Simulation summary

Crystal, Symmetry, Case, Method, Remark, "Effective activation energy at 300 °C of diffusion by the Zr antisite-vacancy pair, formation plus migration (along c) [eV]"
Al3Zr, I4/mmm, "0.2 at.% excess Al, D023 structure", r2SCAN + dilute-defect thermodynamics, this method missed its lab check on diffusion in compounds; may not be converged with the cell's size, 8.13